Calculated properties

WCr2 (Fd-3m) was studied in SevenNet-l3i5 (machine-learned potential), where its average volume per atom equals 13.2 Å3/atom.
Within LDA, W₂CoIr₃ (R-3m) (remark: not the ground state) is found to have a near-Fermi-level density of states (DOS, window half-width ≈ 0.2 eV) of 1.338 states/eV per atom, a spin polarization near the Fermi level of -10.05 % and a maximum local spin moment of 0.708 μ_B.
RuCuSn (P4/nmm) was studied in HSE06, where its theoretical band gap E_g equals 0.00 eV.
Within HSE06, Ti₂SSe₃ (P-3m1) (remark: doubtful: it includes the strain energy of another functional's geometry) is found to have a formation energy per atom of -1.33 eV per atom.